First-principles data

a short-circuited metal-insulator-metal stack (metal: Pt(111), insulator: wurtzite AlN(0001)) (8 cation planes thick, fcc Pt strained to fit the film, single domain, with 1/3 F added for each outermost cation at its top interface, polarized toward the top interface) was studied in PBEsol on r2SCAN+rVV10 geometries (remark: not checked against measurements; an electrode reconstructed; an electrode reconstructed in the reference capacitor), where its Δ(E_CBM − E_F) at the top interface relative to the stoichiometric termination equals -0.53 eV.